Hf(OMe)4 adsorbed on Si0.5Ge0.5(100)-(2×1), with one H on each dimer atom, coverage 0.82 per nm², reacted: its Hf on 1 Ge, 1 of its O on 1 Si, inserted into a surface bond, and in the surface 1 Ge-Si bond opened by ωB97M-V//r2SCAN+rVV10 (remark: not checked against measurements; one random arrangement of the alloy; counts from the monomer, though the vapour can be largely dimers; other products may be lower) -> reactive chemisorption energy, gas-phase reference (negative = exothermic) -0.73 eV
SiMe3(NEt2) adsorbed on bare θ-TaN(0001), ending in Ta, coverage 1.12 per nm², reacted: split into SiC6H16N (on Ta), CH2 (on Ta) and H (on Ta), 1 Si-C and 1 C-H bonds opened by rev-vdW-DF2 (remark: the same calculation in r2SCAN+rVV10 missed its lab check; the surface is metastable, as it has a lower form; other products may be lower) -> reactive chemisorption energy, gas-phase reference (negative = exothermic) -3.72 eV